Relaxed structures from a DFT study of Al(CH3CH(CH2)CH3)3 adsorbed on Al-terminated RuAl(100) precovered with 1.9 acac per nm²

They can include metastable forms and reference structures, such as a clean host or a free molecule. Learned potentials proposed many of the starting structures, and made any amorphous part.

A slab (Al73C27H48O6Ru54), relaxed in rev-vdW-DF2 with the first 72 atoms held:
208
Lattice="12.6974 0 0 0 12.6974 0 0 0 32.5" pbc="T T F"
Al 0 0 6
Al 4.233 0 6
Al 8.465 0 6
Al 2.116 2.116 6
Al 6.349 2.116 6
Al 10.581 2.116 6
Al 0 4.233 6
Al 4.233 4.233 6
Al 8.465 4.233 6
Al 2.116 6.349 6
Al 6.349 6.349 6
Al 10.581 6.349 6
Al 0 8.465 6
Al 4.233 8.465 6
Al 8.465 8.465 6
Al 2.116 10.581 6
Al 6.349 10.581 6
Al 10.581 10.581 6
Ru 2.116 0 7.496
Ru 6.349 0 7.496
Ru 10.581 0 7.496
Ru 0 2.116 7.496
Ru 4.233 2.116 7.496
Ru 8.465 2.116 7.496
Ru 2.116 4.233 7.496
Ru 6.349 4.233 7.496
Ru 10.581 4.233 7.496
Ru 0 6.349 7.496
Ru 4.233 6.349 7.496
Ru 8.465 6.349 7.496
Ru 2.116 8.465 7.496
Ru 6.349 8.465 7.496
Ru 10.581 8.465 7.496
Ru 0 10.581 7.496
Ru 4.233 10.581 7.496
Ru 8.465 10.581 7.496
Al 0 0 8.993
Al 4.233 0 8.993
Al 8.465 0 8.993
Al 2.116 2.116 8.993
Al 6.349 2.116 8.993
Al 10.581 2.116 8.993
Al 0 4.233 8.993
Al 4.233 4.233 8.993
Al 8.465 4.233 8.993
Al 2.116 6.349 8.993
Al 6.349 6.349 8.993
Al 10.581 6.349 8.993
Al 0 8.465 8.993
Al 4.233 8.465 8.993
Al 8.465 8.465 8.993
Al 2.116 10.581 8.993
Al 6.349 10.581 8.993
Al 10.581 10.581 8.993
Ru 2.116 0 10.489
Ru 6.349 0 10.489
Ru 10.581 0 10.489
Ru 0 2.116 10.489
Ru 4.233 2.116 10.489
Ru 8.465 2.116 10.489
Ru 2.116 4.233 10.489
Ru 6.349 4.233 10.489
Ru 10.581 4.233 10.489
Ru 0 6.349 10.489
Ru 4.233 6.349 10.489
Ru 8.465 6.349 10.489
Ru 2.116 8.465 10.489
Ru 6.349 8.465 10.489
Ru 10.581 8.465 10.489
Ru 0 10.581 10.489
Ru 4.233 10.581 10.489
Ru 8.465 10.581 10.489
Al 12.692 0.021 11.971
Al 2.111 2.13 11.98
Al 6.358 2.114 11.961
Al 10.589 2.116 11.987
Al 4.225 4.208 11.958
Al 8.486 4.218 11.971
Al 12.693 4.238 11.993
Al 10.601 6.324 11.978
Al 2.091 6.352 11.966
Al 6.362 6.351 11.954
Al 4.23 8.48 11.975
Al 8.428 8.461 11.953
Al 12.695 8.451 11.974
Al 2.118 10.589 11.958
Al 6.355 10.578 11.964
Al 10.58 10.61 11.953
Al 4.235 12.69 11.963
Al 8.472 12.689 11.977
Ru 4.216 6.333 13.404
Ru 10.534 8.485 13.406
Ru 2.113 0.023 13.526
Ru 4.227 2.131 13.512
Ru 2.114 4.273 13.534
Ru 6.337 4.25 13.502
Ru 8.462 6.355 13.495
Ru 6.343 8.436 13.523
Ru 2.091 8.459 13.495
Ru 8.504 10.54 13.536
Ru 4.225 10.553 13.529
Ru 12.673 10.577 13.485
Ru 6.369 12.688 13.529
Ru 8.474 2.088 13.556
Ru 0.031 2.151 13.56
Ru 10.626 4.251 13.586
Ru 0.038 6.355 13.575
Ru 10.575 12.66 13.569
Al 8.464 4.242 14.742
Al 6.355 10.541 14.74
Al 2.089 10.571 14.75
Al 6.331 2.131 14.766
Al 10.612 2.11 14.783
Al 10.602 6.427 14.821
Al -0.001 12.69 14.79
Al 4.239 12.695 14.75
Al 2.143 2.158 14.911
Al 4.21 4.266 14.89
Al 6.286 6.355 14.871
Al 4.224 8.396 14.93
Al 8.439 8.43 14.937
Al 12.604 8.492 14.91
Al 8.469 12.644 14.878
Al 0.07 4.274 15.042
Al 2.167 6.406 14.986
Al 10.613 10.499 14.969
H 8.257 11.316 16.6
O 2.286 2.194 16.702
O 4.402 4.422 16.671
O 2.669 6.768 16.661
O 8.664 8.051 16.699
C 3.882 7.527 16.805
C 11.693 8.843 16.827
O 10.769 10.013 16.784
H 9.378 0.049 16.873
O 0.222 4.387 16.893
H 8.413 5.472 17.024
C 9.666 7.219 17.041
C 11 7.574 17.081
H 12.351 12.213 17.143
C 5.062 6.69 17.185
H 7.019 0.819 17.277
H 12.574 1.982 17.278
C 5.186 5.311 17.271
C 8.633 12.058 17.334
H 11.667 6.782 17.427
H 2.932 9.351 17.544
H 5.954 11.324 17.536
H 10.072 5.161 17.632
C 9.247 5.889 17.611
H 0.646 10.02 17.571
H 10.907 1.495 17.695
H 6.787 3.91 17.699
H 5.834 7.237 17.739
H 1.855 0.171 17.799
H 4.668 2.082 17.803
C 2.639 2.707 17.827
H 0.845 8.271 17.784
C 0.112 9.092 17.828
C 3.681 8.611 17.869
C 7.48 0.115 18.012
C 11.965 1.439 18.012
C 0.807 4.442 18.045
H 4.621 9.149 18.069
C 6.182 4.684 18.207
C 12.405 12.683 18.171
Al 9.981 10.838 18.356
C 6.374 11.838 18.421
C 3.812 2.055 18.496
C 1.941 3.732 18.465
H 8.877 6.029 18.638
C 1.171 12.567 18.604
H 3.582 0.999 18.695
H 6.833 5.423 18.682
H 0.473 6.398 18.839
H 3.326 8.166 18.819
H 7.699 8.168 18.779
H 8.728 1.695 18.86
H 12.446 9.184 18.869
H 1.412 11.533 18.889
H 5.543 12.359 18.923
H 12.038 1.963 18.98
H 5.617 4.17 19.001
H 11.791 5.287 19.041
C 0.19 5.358 19.068
H 6.755 11.063 19.1
C 11.465 11.935 19.109
C 7.956 0.978 19.184
H 4.086 2.544 19.438
H 1.354 0.504 19.487
H 2.306 3.997 19.456
H 7.118 1.554 19.61
H 10.325 7.564 19.581
H 12.043 11.235 19.74
H 11.012 12.651 19.824
C 7.524 8.224 19.864
H 8.389 0.364 19.988
H 6.684 8.917 20.029
H 0.539 5.13 20.081
C 9.267 10.068 20.091
H 7.201 7.234 20.229
H 8.477 10.817 20.308
C 9.91 7.684 20.593
C 8.774 8.709 20.602
H 10.102 10.373 20.753
H 9.577 6.697 20.957
H 10.734 8.019 21.245
H 8.481 8.833 21.664

A slab (Al73C27H48O6Ru54), relaxed in rev-vdW-DF2 with the first 72 atoms held:
208
Lattice="12.6974 0 0 0 12.6974 0 0 0 32.5" pbc="T T F"
Al 0 0 6
Al 4.233 0 6
Al 8.465 0 6
Al 2.116 2.116 6
Al 6.349 2.116 6
Al 10.581 2.116 6
Al 0 4.233 6
Al 4.233 4.233 6
Al 8.465 4.233 6
Al 2.116 6.349 6
Al 6.349 6.349 6
Al 10.581 6.349 6
Al 0 8.465 6
Al 4.233 8.465 6
Al 8.465 8.465 6
Al 2.116 10.581 6
Al 6.349 10.581 6
Al 10.581 10.581 6
Ru 2.116 0 7.496
Ru 6.349 0 7.496
Ru 10.581 0 7.496
Ru 0 2.116 7.496
Ru 4.233 2.116 7.496
Ru 8.465 2.116 7.496
Ru 2.116 4.233 7.496
Ru 6.349 4.233 7.496
Ru 10.581 4.233 7.496
Ru 0 6.349 7.496
Ru 4.233 6.349 7.496
Ru 8.465 6.349 7.496
Ru 2.116 8.465 7.496
Ru 6.349 8.465 7.496
Ru 10.581 8.465 7.496
Ru 0 10.581 7.496
Ru 4.233 10.581 7.496
Ru 8.465 10.581 7.496
Al 0 0 8.993
Al 4.233 0 8.993
Al 8.465 0 8.993
Al 2.116 2.116 8.993
Al 6.349 2.116 8.993
Al 10.581 2.116 8.993
Al 0 4.233 8.993
Al 4.233 4.233 8.993
Al 8.465 4.233 8.993
Al 2.116 6.349 8.993
Al 6.349 6.349 8.993
Al 10.581 6.349 8.993
Al 0 8.465 8.993
Al 4.233 8.465 8.993
Al 8.465 8.465 8.993
Al 2.116 10.581 8.993
Al 6.349 10.581 8.993
Al 10.581 10.581 8.993
Ru 2.116 0 10.489
Ru 6.349 0 10.489
Ru 10.581 0 10.489
Ru 0 2.116 10.489
Ru 4.233 2.116 10.489
Ru 8.465 2.116 10.489
Ru 2.116 4.233 10.489
Ru 6.349 4.233 10.489
Ru 10.581 4.233 10.489
Ru 0 6.349 10.489
Ru 4.233 6.349 10.489
Ru 8.465 6.349 10.489
Ru 2.116 8.465 10.489
Ru 6.349 8.465 10.489
Ru 10.581 8.465 10.489
Ru 0 10.581 10.489
Ru 4.233 10.581 10.489
Ru 8.465 10.581 10.489
Al 8.44 8.466 11.944
Al 4.233 12.692 11.948
Al 12.691 0.007 11.973
Al 2.108 2.111 11.951
Al 6.366 2.12 11.953
Al 10.583 2.116 11.98
Al 4.237 4.239 11.963
Al 8.474 4.217 11.974
Al 12.678 4.243 11.981
Al 6.337 6.336 11.954
Al 10.61 6.326 11.974
Al 2.116 6.377 11.973
Al 0.003 8.456 11.987
Al 4.217 8.453 11.976
Al 2.111 10.575 11.969
Al 6.358 10.584 11.951
Al 10.593 10.605 11.964
Al 8.476 12.692 11.97
Ru 10.54 8.48 13.42
Ru 0.007 2.149 13.546
Ru 4.239 2.119 13.489
Ru 2.102 4.282 13.464
Ru 8.482 6.356 13.48
Ru 2.091 8.473 13.533
Ru 6.351 8.459 13.487
Ru 4.221 10.574 13.503
Ru 8.505 10.55 13.535
Ru 12.696 10.56 13.529
Ru 2.116 12.666 13.527
Ru 6.369 12.695 13.513
Ru 8.474 2.093 13.552
Ru 6.319 4.218 13.553
Ru 10.624 4.254 13.601
Ru 4.203 6.331 13.552
Ru 0.035 6.363 13.581
Ru 10.575 12.657 13.565
Al 4.242 -0.001 14.745
Al 2.125 2.124 14.705
Al 8.469 4.245 14.746
Al 6.348 6.359 14.724
Al 6.351 10.563 14.723
Al 6.347 2.1 14.781
Al 10.595 2.105 14.777
Al 10.598 6.425 14.84
Al 4.258 8.482 14.837
Al 12.695 12.683 14.777
Al 4.158 4.197 14.891
Al 8.44 8.456 14.904
Al 2.102 10.532 14.898
Al 8.469 12.646 14.854
Al 0.088 4.284 14.996
Al 2.132 6.446 14.98
Al 12.585 8.483 14.966
Al 10.62 10.492 14.975
O 3.455 3.933 16.568
O 8.524 8.13 16.698
H 8.192 11.371 16.726
H 9.398 0.037 16.782
O 0.497 4.444 16.798
O 2.512 6.853 16.817
O 10.755 9.97 16.8
O 2.344 10.431 16.763
C 11.613 8.736 16.87
H 12.412 12.538 16.985
H 8.114 5.572 17.065
C 9.445 7.265 17.124
C 10.808 7.495 17.097
H 12.125 2.337 17.188
H 4.921 5.592 17.191
C 3.64 7.335 17.232
C 4.033 8.706 17.195
H 7.172 0.971 17.327
C 8.69 12.115 17.381
H 10.585 1.477 17.473
H 11.408 6.684 17.522
C 3.23 9.887 17.493
H 1.637 1.239 17.671
C 8.883 6.005 17.731
H 5.009 8.816 17.681
C 3.274 3.573 17.792
H 6.059 11.517 17.823
C 11.605 1.639 17.858
H 4.555 1.883 17.876
H 9.652 5.248 17.936
C 4.633 6.402 17.876
H 0.466 9.831 17.907
C 12.367 0.329 18.005
C 0.866 4.363 18.03
H 0.619 8.065 18.031
C 12.597 8.901 18.029
C 7.638 0.294 18.083
H 5.533 6.926 18.221
Al 10.109 10.934 18.333
C 1.118 0.597 18.404
C 4.396 2.82 18.442
H 5.339 3.389 18.366
C 2.099 3.863 18.495
H 1.664 12.349 18.476
C 6.512 12.121 18.63
H 4.137 5.93 18.742
H 8.376 6.258 18.676
H 3.618 11.618 18.717
H 8.928 1.927 18.767
H 11.497 2.119 18.845
H 11.547 4.569 18.756
H 7.658 8.57 18.832
C 3.489 10.531 18.824
H 12.089 8.925 19.012
C 11.651 12.065 18.952
H 5.718 0.038 19.084
C 12.569 4.83 19.061
C 8.208 1.204 19.175
H 12.624 5.928 19.15
H 4.356 10.099 19.337
H 1.156 1.1 19.386
H 6.889 11.428 19.397
H 12.386 11.356 19.377
H 4.196 2.573 19.492
H 2.597 10.372 19.456
H 2.135 3.657 19.566
H 10.161 7.535 19.634
H 7.399 1.776 19.659
H 11.291 12.65 19.823
C 7.511 8.63 19.922
H 8.723 0.621 19.956
H 0.077 4.407 20.053
H 6.771 9.424 20.116
C 9.524 10.197 20.128
H 7.068 7.682 20.276
H 8.915 11.074 20.442
C 9.782 7.737 20.646
C 8.825 8.932 20.65
H 10.459 10.315 20.714
H 9.295 6.823 21.026
H 10.653 7.943 21.288
H 8.558 9.103 21.713

A slab (Al73C27H48O6Ru54), relaxed in rev-vdW-DF2 with the first 72 atoms held:
208
Lattice="12.6974 0 0 0 12.6974 0 0 0 32.5" pbc="T T F"
Al 0 0 6
Al 4.233 0 6
Al 8.465 0 6
Al 2.116 2.116 6
Al 6.349 2.116 6
Al 10.581 2.116 6
Al 0 4.233 6
Al 4.233 4.233 6
Al 8.465 4.233 6
Al 2.116 6.349 6
Al 6.349 6.349 6
Al 10.581 6.349 6
Al 0 8.465 6
Al 4.233 8.465 6
Al 8.465 8.465 6
Al 2.116 10.581 6
Al 6.349 10.581 6
Al 10.581 10.581 6
Ru 2.116 0 7.496
Ru 6.349 0 7.496
Ru 10.581 0 7.496
Ru 0 2.116 7.496
Ru 4.233 2.116 7.496
Ru 8.465 2.116 7.496
Ru 2.116 4.233 7.496
Ru 6.349 4.233 7.496
Ru 10.581 4.233 7.496
Ru 0 6.349 7.496
Ru 4.233 6.349 7.496
Ru 8.465 6.349 7.496
Ru 2.116 8.465 7.496
Ru 6.349 8.465 7.496
Ru 10.581 8.465 7.496
Ru 0 10.581 7.496
Ru 4.233 10.581 7.496
Ru 8.465 10.581 7.496
Al 0 0 8.993
Al 4.233 0 8.993
Al 8.465 0 8.993
Al 2.116 2.116 8.993
Al 6.349 2.116 8.993
Al 10.581 2.116 8.993
Al 0 4.233 8.993
Al 4.233 4.233 8.993
Al 8.465 4.233 8.993
Al 2.116 6.349 8.993
Al 6.349 6.349 8.993
Al 10.581 6.349 8.993
Al 0 8.465 8.993
Al 4.233 8.465 8.993
Al 8.465 8.465 8.993
Al 2.116 10.581 8.993
Al 6.349 10.581 8.993
Al 10.581 10.581 8.993
Ru 2.116 0 10.489
Ru 6.349 0 10.489
Ru 10.581 0 10.489
Ru 0 2.116 10.489
Ru 4.233 2.116 10.489
Ru 8.465 2.116 10.489
Ru 2.116 4.233 10.489
Ru 6.349 4.233 10.489
Ru 10.581 4.233 10.489
Ru 0 6.349 10.489
Ru 4.233 6.349 10.489
Ru 8.465 6.349 10.489
Ru 2.116 8.465 10.489
Ru 6.349 8.465 10.489
Ru 10.581 8.465 10.489
Ru 0 10.581 10.489
Ru 4.233 10.581 10.489
Ru 8.465 10.581 10.489
Al 0.002 0.002 11.951
Al 4.236 0.013 11.965
Al 2.125 2.127 11.977
Al 6.339 2.119 11.977
Al 10.582 2.115 11.951
Al 0.012 4.237 11.974
Al 4.227 4.235 11.991
Al 8.459 4.221 11.958
Al 2.121 6.341 11.991
Al 6.338 6.326 11.961
Al 10.601 6.352 11.957
Al -0.001 8.451 11.972
Al 4.202 8.459 11.962
Al 8.479 8.479 11.962
Al 2.117 10.577 11.959
Al 6.359 10.603 11.956
Al 10.577 10.575 11.956
Al 8.457 12.694 11.961
Ru 6.329 8.458 13.409
Ru 2.112 0.021 13.522
Ru 0.02 2.134 13.515
Ru 8.466 2.111 13.534
Ru 10.599 4.227 13.507
Ru 4.247 6.363 13.538
Ru 8.457 6.365 13.459
Ru 2.134 8.443 13.545
Ru 10.554 8.461 13.537
Ru 4.256 10.566 13.501
Ru 8.455 10.561 13.541
Ru 12.693 10.579 13.517
Ru 6.352 12.68 13.55
Ru 10.577 12.693 13.506
Ru 4.208 2.144 13.559
Ru 2.118 4.236 13.557
Ru 6.334 4.264 13.552
Ru 0.026 6.316 13.553
Al 8.469 4.265 14.746
Al 10.57 6.34 14.748
Al 2.138 10.578 14.735
Al 12.694 0.017 14.752
Al 6.332 2.13 14.769
Al 10.602 2.116 14.755
Al -0.001 8.444 14.757
Al 10.57 10.574 14.774
Al 4.226 12.693 14.755
Al 8.468 12.676 14.787
Al 4.224 4.277 14.948
Al 6.372 6.409 14.931
Al 8.394 8.442 14.935
Al 4.258 8.454 14.931
Al 6.359 10.509 14.858
Al 2.104 2.134 14.957
Al 0.014 4.213 14.951
Al 2.151 6.333 14.963
O 6.7 6.879 16.622
O 4.438 8.75 16.712
O 2.013 2.073 16.779
O 12.57 4.081 16.763
O 4.226 4.401 16.768
O 2.115 6.417 16.793
C 7.522 8.034 16.814
C 6.762 9.252 17.191
C 5.404 9.531 17.204
H 9.43 0.255 17.273
H 4.158 11.295 17.327
H 1.115 10.58 17.375
H 9.202 6.856 17.527
H 12.092 12.452 17.453
H 7.465 1.755 17.627
H 7.376 10.022 17.673
H 11.232 10.194 17.73
H 7.956 12.071 17.679
H 1.814 12.168 17.793
C 4.561 5.012 17.853
C 2.679 6.679 17.92
C 8.579 7.702 17.87
C 4.886 10.738 17.947
C 2.186 2.567 17.955
H 9.796 2.587 18.026
C 0.269 4.208 17.979
H 6.645 5.143 18.002
C 8.716 0.063 18.106
H 4.206 1.908 18.098
H 9.252 8.557 18.059
C 1.128 11.377 18.138
H 2.34 8.735 18.203
H 6.005 3.5 18.306
H 12.011 6.091 18.298
H 5.689 11.418 18.259
C 3.815 6.043 18.434
C 12.415 11.915 18.374
C 8.036 1.383 18.508
C 1.368 3.542 18.544
C 5.838 4.567 18.494
C 11.389 10.793 18.649
C 3.316 1.963 18.744
H 0.954 7.726 18.662
C 2.05 7.796 18.702
C 9.071 2.457 18.848
C 12.128 5.128 18.823
H 8.108 7.404 18.828
H 4.343 10.401 18.848
H 11.115 4.702 18.926
H 3.062 0.928 19.029
H 8.593 3.433 19.034
H 1.532 10.94 19.067
H 0.432 1.067 19.329
H 6.27 0.451 19.405
H 4.193 6.431 19.38
H 11.813 10.095 19.398
Al 9.765 11.651 19.394
C 12.427 0.242 19.516
H 1.606 3.804 19.575
H 5.869 4.78 19.572
H 11.438 0.725 19.655
C 7.042 1.194 19.657
H 3.549 2.531 19.653
H 2.389 7.83 19.745
H 9.635 2.186 19.758
H 12.548 5.296 19.822
H 6.532 2.136 19.908
H 7.408 9.942 20.033
H 9.702 8.791 20.458
H 0.003 12.456 20.469
H 7.556 0.846 20.565
C 7.306 10.066 21.127
H 6.691 10.961 21.305
C 9.412 11.463 21.344
C 9.519 8.931 21.537
H 6.749 9.189 21.495
H 8.862 12.345 21.714
C 8.678 10.184 21.797
H 10.403 11.499 21.839
H 9.011 8.026 21.902
H 10.498 8.999 22.035
H 8.508 10.244 22.89

A slab (Al73C27H48O6Ru54), relaxed in rev-vdW-DF2 with the first 72 atoms held:
208
Lattice="12.6974 0 0 0 12.6974 0 0 0 32.5" pbc="T T F"
Al 0 0 6
Al 4.233 0 6
Al 8.465 0 6
Al 2.116 2.116 6
Al 6.349 2.116 6
Al 10.581 2.116 6
Al 0 4.233 6
Al 4.233 4.233 6
Al 8.465 4.233 6
Al 2.116 6.349 6
Al 6.349 6.349 6
Al 10.581 6.349 6
Al 0 8.465 6
Al 4.233 8.465 6
Al 8.465 8.465 6
Al 2.116 10.581 6
Al 6.349 10.581 6
Al 10.581 10.581 6
Ru 2.116 0 7.496
Ru 6.349 0 7.496
Ru 10.581 0 7.496
Ru 0 2.116 7.496
Ru 4.233 2.116 7.496
Ru 8.465 2.116 7.496
Ru 2.116 4.233 7.496
Ru 6.349 4.233 7.496
Ru 10.581 4.233 7.496
Ru 0 6.349 7.496
Ru 4.233 6.349 7.496
Ru 8.465 6.349 7.496
Ru 2.116 8.465 7.496
Ru 6.349 8.465 7.496
Ru 10.581 8.465 7.496
Ru 0 10.581 7.496
Ru 4.233 10.581 7.496
Ru 8.465 10.581 7.496
Al 0 0 8.993
Al 4.233 0 8.993
Al 8.465 0 8.993
Al 2.116 2.116 8.993
Al 6.349 2.116 8.993
Al 10.581 2.116 8.993
Al 0 4.233 8.993
Al 4.233 4.233 8.993
Al 8.465 4.233 8.993
Al 2.116 6.349 8.993
Al 6.349 6.349 8.993
Al 10.581 6.349 8.993
Al 0 8.465 8.993
Al 4.233 8.465 8.993
Al 8.465 8.465 8.993
Al 2.116 10.581 8.993
Al 6.349 10.581 8.993
Al 10.581 10.581 8.993
Ru 2.116 0 10.489
Ru 6.349 0 10.489
Ru 10.581 0 10.489
Ru 0 2.116 10.489
Ru 4.233 2.116 10.489
Ru 8.465 2.116 10.489
Ru 2.116 4.233 10.489
Ru 6.349 4.233 10.489
Ru 10.581 4.233 10.489
Ru 0 6.349 10.489
Ru 4.233 6.349 10.489
Ru 8.465 6.349 10.489
Ru 2.116 8.465 10.489
Ru 6.349 8.465 10.489
Ru 10.581 8.465 10.489
Ru 0 10.581 10.489
Ru 4.233 10.581 10.489
Ru 8.465 10.581 10.489
Al 4.251 0.015 11.973
Al 8.46 0 11.985
Al 2.13 2.14 11.96
Al 6.348 2.113 11.966
Al 10.572 2.109 11.959
Al 0.008 4.242 11.958
Al 4.227 4.23 11.981
Al 8.456 4.225 11.963
Al 6.343 6.338 11.955
Al 2.12 6.351 11.988
Al 10.589 6.355 11.96
Al 0.005 8.472 11.968
Al 4.222 8.452 11.956
Al 8.475 8.469 11.951
Al 2.105 10.55 11.969
Al 6.36 10.594 11.953
Al 10.591 10.586 11.978
Al 12.665 12.69 11.961
Ru 2.096 12.683 13.411
Ru 0.018 2.103 13.472
Ru 4.218 2.11 13.534
Ru 8.463 2.089 13.542
Ru 6.323 4.232 13.534
Ru 10.577 4.236 13.521
Ru 4.215 6.331 13.548
Ru 8.467 6.349 13.538
Ru 0.027 6.353 13.54
Ru 6.358 8.466 13.474
Ru 10.584 8.492 13.522
Ru 0.014 10.617 13.549
Ru 4.218 10.599 13.472
Ru 8.487 10.599 13.532
Ru 6.338 12.692 13.547
Ru 10.579 12.676 13.547
Ru 2.133 4.237 13.558
Ru 2.121 8.472 13.556
Al 10.609 2.094 14.747
Al 0.013 4.211 14.75
Al 4.25 8.487 14.738
Al 6.335 10.575 14.746
Al 2.12 2.059 14.833
Al 6.325 2.104 14.769
Al 8.447 4.21 14.764
Al 6.331 6.366 14.758
Al 10.606 6.372 14.755
Al 0.006 8.495 14.762
Al 8.466 8.489 14.763
Al 0.012 0.02 14.928
Al 4.162 12.685 14.942
Al 4.208 4.202 14.957
Al 2.125 6.348 14.974
Al 2.136 10.627 14.958
Al 10.604 10.593 14.954
Al 8.466 12.672 14.959
O 0.223 0.331 16.7
O 2.441 11.107 16.654
O 4.187 4.262 16.801
O 2.185 6.402 16.821
O 10.608 10.632 16.774
C 3.275 12.253 16.845
O 8.404 12.597 16.777
C 1.214 1.13 17.134
C 2.558 0.798 17.19
H 12.605 2.852 17.216
H 10.567 7.071 17.303
H 6.756 4.476 17.488
H 4.986 11.092 17.525
H 3.197 1.577 17.623
H 11.961 4.983 17.638
H 9.461 4.93 17.692
C 4.715 5.022 17.707
H 2.502 8.941 17.738
C 0.716 2.388 17.808
C 2.957 6.842 17.759
C 10.857 11.203 17.898
C 4.347 11.918 17.883
C 8.883 0.087 17.958
H 1.509 3.129 17.989
H 12.186 7.409 17.959
H 0.261 10.858 17.971
H 4.995 0.089 18.087
C 4.165 6.233 18.151
C 11.227 6.915 18.179
H 8.095 2.039 18.311
C 6.002 4.522 18.297
C 11.423 5.431 18.498
C 2.509 8.094 18.453
C 10.033 12.183 18.482
C 10.06 4.745 18.601
C 12.078 10.726 18.626
H 5.866 3.49 18.655
H 10.155 3.656 18.724
C 8.097 1.051 18.805
H 0.245 2.08 18.769
H 1.472 7.972 18.802
H 11.978 9.651 18.841
H 3.882 11.594 18.834
H 7.049 0.717 18.852
H 4.708 6.733 18.954
H 10.751 7.435 19.029
H 6.381 5.152 19.111
H 3.15 8.359 19.302
H 3.154 3.029 19.492
H 9.49 5.136 19.461
H 10.319 12.504 19.482
H 0.584 5.727 19.574
H 12.244 11.271 19.564
H 8.495 1.152 19.822
C 12.299 5.248 19.752
H 10.752 1.994 19.934
H 1.741 0.98 20.314
H 4.517 2.208 20.289
C 3.695 2.926 20.447
Al 12.682 3.515 20.647
H 11.848 5.853 20.573
H 4.135 3.907 20.684
H 11.913 1.105 20.912
C 11.341 2.051 20.866
H 8.886 3.376 21.095
H 3.097 0.322 21.247
C 2.26 1.038 21.286
C 2.763 2.458 21.563
C 1.615 3.466 21.788
H 2.042 4.485 21.839
H 9.713 1.203 22.012
C 9.464 3.325 22.03
H 1.56 0.698 22.065
C 10.372 2.094 22.067
H 10.057 4.255 22.101
H 3.369 2.413 22.489
H 1.189 3.279 22.795
H 8.753 3.322 22.871
H 11.79 1.151 23.44
C 11.11 2.016 23.405
H 11.715 2.922 23.578
H 10.403 1.928 24.244
